Calculated properties

Within r2SCAN0, monoclinic GaAl₂Sb₃ (gallium aluminum antimonide) in #8 (Cm atomic arrangement) (remark: doubtful: it includes the strain energy of another functional's geometry) is found to have an energy relative to the Imm2 order of 0.175 meV/atom.

Zn3S2Se in Cm (Cm order) was studied in Stillinger-Weber (force field), where its energy relative to the Imm2 order equals 1.680 meV/atom.